DFT-PBEsol predicts that anti-ReO3 copper(I) nitride (+0.8% biaxial strain in the (110) plane) (remark: doubtful: the gap is so narrow that the bands may be crossed or inverted) has a theoretical direct gap Eg,dir of 0.570 eV. In experiments on Cu3N (Pm-3m), the smallest direct gap is 1.79 eV (direct Tauc gap, N-rich film sputtered in pure N2 at 3.5 Pa, surface oxidised, transmission). TM gives NiCo4WSi9 [R3m, No. 160] (-3.6% uniaxial strain along [1-100]) a theoretical bandgap of 0.00 eV.